The (100) surface of Hf4PdCd [C2/m] (11.8 Å film) was studied in DFT (PBEsol), where its electronic DOS in a window of about ±0.2 eV centered on the Fermi energy equals 1.363 states/eV per atom.
Within DFT (PBEsol), the point defect V$_{Ba}^{0}$ in BaCdPF [P4/nmm, No. 129] (32-atom cell) is found to have an average outward movement of the atoms coordinating the defect site of 0.265 Å and a largest displacement of a host atom of 0.266 Å.
Within PET-OMat-S (machine-learned potential), a neutral Te-on-Sn antisite in SnBiSbTe4 [C2/m] (42-atom cell, from the pure elements) (remark: doubtful: it includes the strain energy of another functional's geometry) is found to have a ΔE$_{f}$ of 1.2 eV.
InGaO$_{3}$ [R32, No. 155] was studied in GW (G0W0@PBEsol), where its calculated E$_{gap}$ equals 3.0 eV. In the lab, InGaO3 (β-Ga2O3 type, C2/m) shows a band gap of 3.3 eV (approximate).
IrRh$_{2}$Co$_{9}$ [P$\bar{6}$2m, No. 189] was studied in RPBE (remark: doubtful: it includes the strain energy of another functional's geometry), where its enthalpy of mixing ΔH$_{mix}$ from the P$\bar{6}$m2 end members IrCo$_{3}$ and RhCo$_{3}$ equals -0.864 meV per atom.
The (110) surface plane of ordered SnS$_{1.5}$Se$_{0.5}$ [Imm2, No. 44] (5.2 Å film) was studied in PBE+D3(BJ) (remark: doubtful: it includes the strain energy of another functional's geometry), where its E$_{surf}$ equals 0.5 J m⁻².
A (111) slab of CaCl$_{2}$ (about 8 Å thick, with F for the outermost Cl) was studied in DFT (PBEsol), where its nearest-neighbor distance averaged over all atoms equals 2.770 Å, its thickness between the outermost atoms equals 4.713 Å and its distance from a substituted site to the nearest host atom in the film equals 2.771 Å.
Bi substituting for W in Ta2WMo [C2/m] (20% Bi) was studied in r2SCAN meta-GGA, where its electronic DOS in a window of about ±0.4 eV centered on the Fermi energy equals 0.675 states/eV per atom.
Within revPBE, the (100) surface plane of NiAl$_{5}$ [Cmmm, No. 65] (5.9 Å film) is found to have a work function φ of 4.2 eV.
Within HSE06 hybrid DFT, the (001) surface plane of B1 CsCl (13.8 Å film) is found to have a calculated smallest valence-to-conduction band gap at the same k-point of 5.871 eV. When bulk CsCl (Pm-3m) is measured, the band gap is 8.0 eV.
Within HSE06 hybrid DFT, the (100) surface plane of ordered Hf$_{0.5}$Ti$_{0.5}$O$_{2}$ [C2, No. 5] (4.8 Å film) is found to have a calculated E$_{gap}$ of 5.6 eV. When Hf0.5Ti0.5O2 (orthorhombic, Pbcn) is measured, the optical gap is 3.42 eV (film, annealed, indirect allowed transition, XPS Hf:Ti 0.38:0.62, optical absorption).
Within SevenNet-l3i5 (machine-learned potential), the point defect As$_{Si}$ (next to 4 Ni) in CoNi$_{3}$Si$_{8}$ [Pmmm, No. 47] (1 in 16) is found to have a substitution energy of 0.5 eV.
The point defect V$_{Al}^{0}$ (site 6 of 6) in Ta$_{2}$NbWAl$_{12}$ [Pmmm, No. 47] (32-atom cell) was studied in DFT (PBEsol), where its electronic DOS in a window of about ±0.4 eV centered on the Fermi energy equals 0.254 states/eV per atom.
Within rev-vdW-DF2, Mo$_{4}$Cr$_{4}$CN$_{7}$ [P3m1, No. 156] (remark: doubtful) is found to have an electronic DOS in a window of about ±0.4 eV centered on the Fermi energy of 0.586 states/eV per atom.
Within DFT (PBEsol), the (010) surface plane of Zr$_{2}$NiZnAl$_{2}$ [C2/m, No. 12] (7.6 Å film) is found to have an E$_{surf}$ of 1.9 J m⁻².
Within DFT (PBE), the (100) surface plane of NaMnP [P4/nmm, No. 129] (5.6 Å film) is found to have an E$_{surf}$ of 0.9 J m⁻².